Calculated properties

silver indium tin antimonide Ag4InSn2Sb [Pmm2, no. 25] / PET-OMat-S (machine-learned potential) (remark: without LO-TO splitting) / top zone-centre optical mode: 132 cm^-1